Q: What does GGA-PBE give for CrNi6Al (P4/mmm, tetragonal)?
A: The lowest optical phonon at the zone centre (negative if imaginary) is 137.1 cm⁻¹.

Task: estimate the GGA-PBEsol result for Ba2ZrHfO6 (P4/mmm, tetragonal).
Answer: lowest optical phonon at the zone centre (negative if imaginary) 80.19 cm⁻¹, mean electronic relative permittivity 4.828, long-wavelength refractive index (mean over directions) 2.197 and birefringence (extraordinary less ordinary index) -0.001

Task: estimate the MACE-MPA-0 (machine-learned potential) result for MgZnSc4O8 (F-43m, cubic).
Answer: lowest optical phonon at the zone centre (negative if imaginary) 114.6 cm⁻¹

Q: What does GGA-PBE give for Sn (I4/mmm, tetragonal)?
A: The lowest optical phonon at the zone centre (negative if imaginary) is 37.81 cm⁻¹.

Task: estimate the GFN1-xTB (tight binding) result for In8N7As (R3, rhombohedral) (remark: doubtful: it relaxed to a cell whose proportions differ from the given one's by over 8%).
Answer: lowest optical phonon at the zone centre (negative if imaginary) 58.37 cm⁻¹

Q: What does MACE-MPA-0 (machine-learned potential) give for B3InP4 (P-4m2, tetragonal)?
A: The lowest optical phonon at the zone centre (negative if imaginary) is 74.24 cm⁻¹.

Task: estimate the LDA result for SbGaN2 (P3m1, trigonal).
Answer: lowest optical phonon at the zone centre (negative if imaginary) 69.32 cm⁻¹

Q: What does GFN1-xTB (tight binding) give for dhcp Ag?
A: The lowest optical phonon at the zone centre (negative if imaginary) is 44.53 cm⁻¹.